Calculations on SiH3N(CH3)2 adsorbed on Si-terminated Mo3Si(110) precovered with 17.7 Mo per nm² (1.35 nm² cell) with rev-vdW-DF2 (remark: it may split as it lands) yield a minimum bond length from adsorbed-species nitrogen to surface molybdenum of 2.16 Å, a minimum bond length from adsorbed-species silicon to surface molybdenum of 2.75 Å, a minimum bond length from adsorbed-species hydrogen to surface molybdenum of 1.79 Å, a r(C–N) within the adsorbate of 1.48 Å, a r(N–Si) within the adsorbate of 1.94 Å and a largest Si-H bond length inside the adsorbate of 1.81 Å.